| Formula | Space group | System | lab value | Method | Remark | Result |
|---|---|---|---|---|---|---|
| tetragonal PdZr2H2(001) surface | I4/mmm | - | - | GGA-PBE | - | surface energy 1.8 J/m² |
| monoclinic IrCoK2S4(10-2) surface | P2/m | NSP calculation | - | r2SCAN+rVV10 | - | surface energy 0.8 J/m² |
| scheelite-type VYO4 | - | - | VYO4 (zircon type, I41/amd): density = 4.25 g/cm³ (synthetic) | r2SCAN+rVV10 | - | density 4.83 g/cm³; energy above competing phases 8 meV/atom; cohesive energy 6.77 eV/atom |
| ⅓ CCH + ⅓ CN + ⅓ H on the C face of 3C-SiC(111) at +2.6% strain | - | - | - | GGA-PBEsol | counted from the hydrogen-terminated face | added surface stress -0.664 N/m |